{"formula": "the 180° domain wall on (100) in polar orthorhombic (Pca21) Hf0.5Zr0.5O2", "case": "with the tetragonal pattern kept and the polar layers shifted by half a cell, cations ordered in planes that alternate along c", "xc": "HSE06 on r2SCAN+rVV10 geometries", "remark": "not checked against measurements", "wall energy [mJ/m²]": 353.5}
{"formula": "the 180° domain wall on (100) in polar orthorhombic (Pca21) HfO2", "case": "with the tetragonal pattern reversed and the polar layers in register, strained across the polar axis by 0% along a and +1.5% along b", "xc": "DFT (r2SCAN)", "remark": "not checked against measurements", "wall energy [mJ/m²]": 318.4, "barrier for the whole wall to move one step (with oxygen crossing the cation plane) [mJ/m²]": 24.4, "change in polarization across the wall (with oxygen crossing the cation plane) [μC/cm²]": 139.5}
{"formula": "(100) 180° domain wall in orthorhombic Pca21 ZrO2", "case": "tetragonal pattern retained, half-cell shift of the polar layers, εa = -1.5% and εb = 0% normal to the polar axis", "xc": "DFT (r2SCAN)", "remark": "not checked against measurements", "wall energy [mJ/m²]": 350.9, "change in polarization across the wall (with oxygen staying in its cation tetrahedron) [μC/cm²]": 108.4}